{"compound": "YMnS3", "space_group": "Pnma", "system": "at 300 K", "method": "r2SCAN meta-GGA", "a-axis lattice thermal conductivity of a single 100 nm grain [W/mK]": 1.4, "b-axis κ_ph within one 100 nm crystallite [W/mK]": 1.6, "intragranular κ_lat along the c axis (grain size 100 nm) [W/mK]": 1.3}
{"compound": "γ-zirconium monohydride", "method": "r2SCAN meta-GGA", "one-dimensional rms displacement of Zr atoms at 298 K [Å]": 0.081, "one-dimensional rms displacement of H atoms at 298 K [Å]": 0.133}